First-principles data

We ran r²SCAN on silver cadmium aluminum fluoride (AgCdAlF6) (space group P-31c, no. 163) and found that its r2SCAN gap without the coupling is 2.48 eV. We ran r2SCAN+U shifted to the HSE06 gap on K5UBr8 (space group I-4) and found that its refractive index at 589 nm (across c) is 1.77 and its refractive index at 589 nm (along c) is 1.78. We ran r2SCAN+rVV10 on C8H10MnN12 (space group P-1, no. 2) and found that its energy above hull is 242 meV/atom, its cohesive energy is 4.70 eV/atom and its density is 1.77 g/cm³. We ran r²SCAN on V3Al (space group P4/mmm) and found that its resistivity times mean free path along worst axis is 70.3 ×10⁻¹⁶ Ω m².